Crystal & System & Theory & Remark & Result \\
\hline
an As vacancy with added NH near the interface of Al2O3 on As-terminated In0.5Ga0.5As(001) & 1.1 Å into the In0.5Ga0.5As from interface 1, the upper As-terminated (001) face of In0.5Ga0.5As against Al2O3 & HISS & one site in one model; not checked against measurements & ΔE_pass vs. N2 and H2 molecules, Fermi level at the In0.5Ga0.5As midgap (exothermic < 0) -1.56 eV; passivation reaction energy (negative if exothermic) from NH3, releasing H2 (Fermi level at mid-gap of In0.5Ga0.5As) -0.33 eV \\
O vacancy with added NH near the interface of SiO2 on the polar faces of GaN & GaN(0001)/a-SiO2, Ga face, interface 1, distance 0.7 Å into a-SiO2 & HISS & one site in one model; not checked against measurements & ΔE_pass vs. N2 and H2 molecules, Fermi level at the GaN midgap (exothermic < 0) -2.66 eV; passivation reaction energy (negative if exothermic) from NH3, releasing H2 (Fermi level at mid-gap of GaN) -1.44 eV \\
a C dangling bond (backed by three Si) with added NH2 near the interface of Al2O3 on 4H-SiC(0001) & 1.1 Å into the 4H-SiC from interface 2, the C face, (000-1), of 4H-SiC against Al2O3 & HISS & one site in one model; the site was built around H, so may be tight; a lower structure may be missing; the passivant also bonds to other atoms; its depth differs with its charge; not checked against measurements & passivation reaction energy (negative if exothermic) exchanging atoms with N2 molecules and H2 molecules (Fermi level at mid-gap of 4H-SiC) -0.73 eV; reaction energy for defect + NH3 → passivated defect + 1/2 H2 (negative if exothermic), Fermi level at midgap of 4H-SiC 0.50 eV \\